Calculated properties

| compound | space group | system | method | remark | result |
|---|---|---|---|---|---|
| a-InGaZnO$_4$ obtained at a quenching rate of 3 K ps⁻¹ | - | O atom (neighbours Ga at 1.84 Å (which has 4 O), Ga at 1.87 Å (4 O), Zn at 1.97 Å (4 O)), defect-free, quenched sample 4, 1 eV broadening, energy scale calibrated to ZnO's measured peak | r²SCAN with a full core hole | such values missed their lab check; a learned potential made the glass | oxygen K-edge XAS onset (0.25 Mb cross-section threshold) 532.62 eV; spectral centroid E$_c$ of the oxygen K-edge absorption in the range 528 to 548 eV 538.60 eV; O K-edge XAS peak position (only peak) 535.2 eV |
| amorphous Al2O3 with 7.2 OH per nm² | - | WOCl4 adsorbed, 1.11 nm² cell | transition-state theory on rev-vdW-DF2//r²SCAN+rVV10 | not checked against measurements; includes a surface proton's move; one patch of a glass that a learned potential made; the slab has a lower form | molecular desorption activation energy from the local Arrhenius slope at 250 °C 1.31 eV; log10 of the rate coefficient for molecular desorption in s⁻¹ at 150 °C 2.4; log10 of the rate coefficient for molecular desorption in s⁻¹ at 250 °C 5.4; log10 of the rate coefficient for molecular desorption in s⁻¹ at 350 °C 7.4; log10 of the rate coefficient for molecular desorption in s⁻¹ at 450 °C 8.9 |
| SiH$_3$N(CH$_3$)$_2$ + AlI$_3$ → SiH$_2$IN(CH$_3$)$_2$ + AlHI$_2$ (gas-phase ligand exchange) | - | - | CCSD(T)//ωB97X-D3(BJ) | not checked against measurements | ΔH$_r$(T = 298 K) 41.0 kJ mol⁻¹ |
| single Ag adatom on Si(111), with one CH3 on each top Si atom | - | unreacted with the surface | rev-vdW-DF2 | the same calculation in r2SCAN+rVV10 missed its lab check | energy released on adsorbing a free atom from vacuum (positive if exothermic) 0.16 eV |
| threefold-coordinated Si with two O and one Si neighbours and an unpaired dangling bond, near the SiO$_2$/Si(110) interface | - | 1.4 Å into the amorphous SiO2 from interface 1, total charge 0, reaction: Si• + HF → Si-F + H | HISS + transition-state theory with a kT/h prefactor | one path at one site in one model; the released atom ends up bonded, not free; more than one step, with one saddle converged; not checked against measurements | log10(k$_f$/s⁻¹) with zero-point energy correction at 125 °C 9.2; log10(k$_f$/s⁻¹) with zero-point energy correction at 400 °C 11.0; zero-point-corrected log10 of the reverse reaction rate in s⁻¹ at 125 °C -7.4; zero-point-corrected log10 of the reverse reaction rate in s⁻¹ at 400 °C 1.1 |
| dissociation of adsorbed MoF$_2$ into adsorbed MoF and F on Mo(111) | - | - | optB88-vdW//rev-vdW-DF2 | this method puts whole depositions too far uphill | reaction energy for separately adsorbed reactants and products 0.10 eV |
| reaction TiCpCl3* → TiCl3* + (Cp)* on Al-terminated γ-TiAl(110) | - | - | harmonic transition-state theory on r²SCAN+rVV10//rev-vdW-DF2 | the same calculation in rev-vdW-DF2 missed its lab check on barriers; the energy of spin polarization is rev-vdW-DF2's; DFT didn't follow the whole path; the saddle is mainly another motion than the bond's breaking; the slab's lower magnetic state isn't used | log10 of the forward rate coefficient in s⁻¹ at 200 °C 1.5; log10 of the forward rate coefficient in s⁻¹ at 300 °C 3.3; log10 of the forward rate coefficient in s⁻¹ at 400 °C 4.6; log10 k$_b$ (s⁻¹ per site, unit coverages) at 300 °C 0.0; log10 of the probability of reaction per surface impingement from the gas at 300 °C -6.0 |
| gas-phase dissociative ionization e⁻ + ZnMeEt → ZnMe + C2H5⁺ + 2 e⁻ | - | - | CCSD(T)//ωB97X-D3(BJ) | not checked against measurements | thermochemical threshold at 0 K 11.09 eV |
| the gas-phase dissociative electron attachment e⁻ + BCl3(AsH3) → BCl3⁻ + AsH3 | - | - | B2GP-PLYP-D3(BJ)//ωB97X-D3(BJ) | not checked against measurements | thermochemical threshold at 0 K -0.46 eV |
| antipolar Pbca phase of ZrO$_2$ with 12.5% cation-site Nb and 6.25% anion-site N substitution | - | stress-free, one quasi-random Zr28Nb4O60N4 cell | HSE06 on r²SCAN+rVV10 geometries | not checked against measurements | energy relative to the polar orthorhombic Pca2_1 phase 2.6 meV per formula unit |
| model SiOCH: methylated a-SiO$_2$, 2.8 Si-CH$_3$ nm⁻², 1.4 OH nm⁻² | - | reaction [C4H12NSi]* + Ru(acac)2(CO)2 → [C4H12NSi]Ru(acac)2(CO)* + CO (Ru(acac)2(CO)2 = bis(acetylacetonato)dicarbonylruthenium) at a full inhibitor layer of bis(dimethylamino)dimethylsilane (bound by SiMe2(NMe2)2 + H* → SiC4H12N* + C2H7N; 0.7 per nm²), 1.45 nm² cell, gas at 10 Pa | transition-state theory on r²SCAN+rVV10 | not checked against measurements; one patch of a glass that a learned potential made; the slab may have a lower form; with estimated vibrations | log10(r$_{net}$ / s⁻¹) per site at 150 °C, competing reactions neglected -20.9; log10(r$_{net}$ / s⁻¹) per site at 250 °C, competing reactions neglected -17.5; log10(r$_{net}$ / s⁻¹) per site at 350 °C, competing reactions neglected -15.2 |
| an isolated pair of neutral Ar and Hf atoms | - | lowest electronic state found, relative to the separate atoms | scalar-relativistic CCSD(T) | not checked against measurements; lacks spin-orbit coupling, which matters here | interaction energy at a separation of 2.8 Å 0.352 eV; interaction energy at a separation of 3 Å 0.241 eV; interaction energy at a separation of 3.25 Å 0.120 eV; interaction energy at a separation of 3.5 Å 0.054 eV |
| gas-phase dissociative electron attachment e⁻ + MoCl3(NEt2) → MoCl3 + NEt2⁻ | - | - | PBE0-D3(BJ)//ωB97X-D3(BJ) | not checked against measurements | thermochemical threshold at 0 K 2.27 eV |
| SiH$_2$Cl adsorbed on the (010) surface of NiSi with mixed Ni/Si termination (lattice parameters b < a < c) | - | - | rev-vdW-DF2 | this method missed its lab check; some starts fell apart, so it may be short-lived | energy of formation from SiH$_4$(g), HCl(g) and H$_2$(g) -1.79 eV |
| amorphous SiCN:H with a hydrogen content of 39 at.% (simulation cell Si$_{36}$N$_{22}$C$_{28}$H$_{54}$) | - | reaction Si-N + HBr → Si-Br + H-N of one molecule with one Si-N bond, at one 1.79 Å bond picked for a low product, with the attacked Si bonded to 4 N, and the leaving N to 3 Si at angles of 112° and 127° to the bond | r²SCAN on r²SCAN+rVV10 geometries | barely checked against measurements; the glass is a bond-switching model; probably about 0.2 eV too low, to judge by coupled cluster on molecules | transition state energy E$_{TS}$ (referenced to the free gas and pristine glass) 3.94 eV; energy barrier relative to the most stable pre-reaction complex at the bond 4.02 eV |
| gas-phase dissociation ZnMe2(PMe3) → ZnMe(PMe3) + CH3 | - | - | r²SCAN-D4//ωB97X-D3(BJ) | not checked against measurements | ΔE$_{diss}$(0 K) 2.88 eV |
| Σ5 (310)[001] symmetric tilt coincidence-site-lattice boundary in CsCl-type RhAl with Ta occupying the Rh site | - | one solute atom per 0.84 nm² | PBEsol | not checked against measurements | solute-induced change in the work of separation per solute atom in the Rice-Wang model, solute staying where cleavage leaves it (negative = embrittling) 0.68 eV |
| gaseous TaOF3 | - | name: trifluorooxotantalum | ωB97M-V//ωB97X-D3(BJ) | - | O 2p character of the vertically ionized orbital 75 %; Ta 5d character of the vertically ionized orbital 13 %; F 2p character of the vertically ionized orbital 10 %; RMS radius of the vertically ionized orbital 1.2 Å |
| titanium monocarbide (TiC) | No. 225 | $\mathrm{Si_{i}}$ center | r2SCAN | - | Bader charge on Si 2.58 e; Si magnetic moment 0.0 μ_B; trace of the relaxation volume tensor 17.8 Å3; shortest silicon-carbon distance 1.83 Å; shortest silicon-titanium distance 2.25 Å |
| N_O with added H near the a-Al$_2$O$_3$/a-InGaZnO$_4$ interface | - | 2.7 Å into the amorphous InGaZnO4 from interface 2 | HSE06 | one site in one model | net spin moment of the cell at charge +1 1 μ_B; maximum on-site spin moment from Hirshfeld partitioning, on N, charge state +1 0.77 μ_B |
| Ta$_5$N$_6$ | No. 193 | $\mathrm{Al_{N}}$ center | r2SCAN | not checked against measurements; the ideal crystal is unstable in this method | solution energy of Al relative to bulk Al and N$_2$ 2.88 eV |
| the gas-phase dissociative electron attachment e⁻ + W(C6H6)2 → W(C6H6)⁻ + C6H6 | - | - | r²SCAN-D4//ωB97X-D3(BJ) | not checked against measurements; a ground state's spin is unsure | thermochemical threshold at 0 K 3.17 eV |
| the fifth transition state in the aqueous cleavage of the Si-N bond of Si(NH2)2F-NHSiH3 (a cluster model of silicon nitride) by HCl | - | 3 further explicit waters, etchant at 1 mol/L, its parts already together, associative path; at this point: Si-N breaks | ωB97M-V/SMD//B3LYP-D4 | - | Wiberg bond order between the central Si and the leaving N 0.13; net atomic charge of the silicon centre from intrinsic atomic orbitals 1.74 e; net atomic charge of the leaving N from IAO population analysis -0.99 e |
| hafnium zirconate (HfZrO$_4$) | No. 7 | $\mathrm{V_{O}}$ center, polar orthorhombic phase, Hf and Zr in alternate (001) planes, charge +1, spin 1/2, on the O site with 1 Hf and 2 Zr at a mean 2.11 Å, about C1 symmetry, nucleus: Zr with 6 O at 2.10 to 2.22 Å, with the most spin | DD-PBE0 on HSE06 geometries | the isotropic part lacks core polarization | b(⁹¹Zr) (axial hf coupling, A∥ = a + 2b) -15.0 MHz |